First-principles data

Calculations on ZrTi2Fe9 in R-3m with r2SCAN meta-GGA yield a shear elastic modulus of 92 GPa and an E of 230 GPa.